Calculated properties

crystal & case & theory & Q$_{Bader}$(Cd), q = 0 [e] & Q$_{Bader}$(Cd), q = -2 [e] \\
\hline
cubic perovskite SrTiO$_{3}$ & Cd replacing Ti (CdTi) & r2SCAN & 1.31 & 1.33 \\